rhombohedral CrSnO2 [R-3m, No. 166], (01-111) surface
functional: r²SCAN
adsorption energy of intact H2 (r²SCAN): -0.12 eV